First-principles data

amorphous Si3N4 with 4.3 NH2 and 4.3 NH per nm², carrying the product of RuO4 → RuO4* (with new covalent bonds), reaction RuO2(μ-O)2* + H2 → (RuO2(μ-O)2·H2)* (with its H-H bond parted), 1.16 nm² cell by r2SCAN+rVV10 (remark: one patch of a glass that a learned potential made; the precursor's own reaction is doubtful; the slab has a lower form) -> H-O distance at the transition state (a bond that the reaction forms, shorter of two) 1.44 Å, H-O distance at the transition state (a bond that the reaction forms, longer of two) 1.93 Å, interatomic H–H distance at the TS for a bond that breaks 0.83 Å, lower limit on the imaginary-mode wavenumber at the TS 838 1/cm, ZPE(TS) − ZPE(separated reactants) 0.08 eV